Computed values

Crystal & Symmetry & Functional & Plasma energy ħω_p [eV] & Root-mean-square Fermi velocity [×10⁵ m/s] & ρλ [×10⁻¹⁶ Ω m²] & Lowest free-carrier plasma energy [eV] & Highest plasma frequency ω_p in any direction [eV] & Figure of merit ρλ along the optimal transport axis [×10⁻¹⁶ Ω m²] \\
\hline
intermetallic CoIn & P6/mmm, hexagonal & r2SCAN meta-GGA & 4.52 & 5.20 & 15.4 & 3.61 & 5.95 & 9.81 \\